First-principles data

AgCuI2 (space group I-42d) / r2SCAN+rVV10 / formation energy: -0.2 eV/atom
MgLiNaS2 (space group P3m1, No. 156) / HSE06 hybrid DFT / formation energy: -1.4 eV/atom
V2MnO7 (space group P312, No. 149) / r2SCAN+U / formation energy: -2.1 eV/atom
InNbTe2O8 (space group Pca21, No. 29) / r2SCAN meta-GGA / formation energy: -1.8 eV/atom
TiOCl2 (space group C2/m, No. 12) / r2SCAN+rVV10 / formation energy: -2.5 eV/atom
GaPtRh3Mg4 (space group Amm2, No. 38) / r2SCAN meta-GGA / formation energy: -0.7 eV/atom
KAlSe2 (space group I-42d) / r2SCAN meta-GGA / formation energy: -1.3 eV/atom
BaCuGe (space group Pnma) / r2SCAN meta-GGA / formation energy: -0.5 eV/atom
Pt2BaK (space group Pmmn, No. 59) / DFT (PBE) / formation energy: -0.5 eV/atom
Co3Tc3MgP4 (space group P-6m2, No. 187) / DFT (PBEsol) / formation energy: -0.7 eV/atom
MgAgAs-type PtLuSb / r2SCAN meta-GGA / formation energy: -1.3 eV/atom
PbMgF6 (space group R-3) / r2SCAN meta-GGA / formation energy: -2.8 eV/atom
BiSbBr6 (space group P312) / optB86b-vdW / formation energy: -0.7 eV/atom
AuRhHf2 (space group P4/nmm, No. 129) / r2SCAN meta-GGA / formation energy: -0.7 eV/atom
Th3P4-type Th3As4 / r2SCAN meta-GGA / formation energy: -1.6 eV/atom
NaN3 (space group P4/mbm, No. 127) / HSE06+D3 / formation energy: 0.0 eV/atom [lab value: NaN3 (R-3m): formation enthalpy 5.1 kcal/mol, or 0.0553 eV/atom]